Computed values

BiOF (bismuth oxyfluoride), sheet
functional: DFT (PBEsol)
average in-plane Young's modulus Y_2D: 102.1 N/m

TaSSe, sheet
functional: PET-MAD-S 1.6 (machine-learned potential)
average in-plane Young's modulus Y_2D: 77.21 N/m

Al2TeSe, sheet
functional: SevenNet-0 (machine-learned potential)
average in-plane Young's modulus Y_2D: 45.54 N/m

PbFI, sheet
functional: DFT (PBEsol)
average in-plane Young's modulus Y_2D: 46.78 N/m

ScSbSeTe2, sheet
functional: PET-OMAD-S (machine-learned potential)
average in-plane Young's modulus Y_2D: 52.77 N/m

CeNI, sheet
functional: PBEsol+U
average in-plane Young's modulus Y_2D: 117.1 N/m

SnO2 (tin dioxide), sheet
functional: PET-OMAD-S (machine-learned potential)
average in-plane Young's modulus Y_2D: 119.9 N/m

NpTeO5, sheet
functional: MACE-MPA-0+D3(BJ) (machine-learned potential)
average in-plane Young's modulus Y_2D: 49.55 N/m

TiS2 (titanium disulfide), sheet
functional: r2SCAN meta-GGA
average in-plane Young's modulus Y_2D: 85.52 N/m

BiSbSeTe2, sheet
functional: r2SCAN meta-GGA
average in-plane Young's modulus Y_2D: 60.57 N/m

ZrS2 (zirconium disulfide), sheet
functional: PET-OMat-S (machine-learned potential)
average in-plane Young's modulus Y_2D: 69.37 N/m